Computed values

Cr1 Ge24 Ta11 (C222, orthorhombic) by DFT (r2SCAN) → bulk modulus 156 GPa
Cu2 O5 Ti2 (P-1, triclinic) by DFT (r2SCAN) → bulk modulus 57 GPa
Al5 Cu1 Ga4 N32 V8 Zn14 (P1, triclinic) by DFT (r2SCAN) → bulk modulus 181 GPa
SrSnAs2 (C2/c) by r2SCAN+rVV10 → bulk modulus 41 GPa
N6 Na1 Nb6 S6 Zr3 (P-31m, trigonal) by DFT (r2SCAN) → bulk modulus 79 GPa
Li2 Mg1 Se4 Sn1 (Pc, monoclinic) by r2SCAN+rVV10 → bulk modulus 34 GPa
Ac4 Al3 Fe1 O12 (R-3m, rhombohedral) by r2SCAN+U → bulk modulus 197 GPa
Au24 Ba11 Cs1 Th4 Zn8 (Cmmm, orthorhombic) by DFT (r2SCAN) → bulk modulus 53 GPa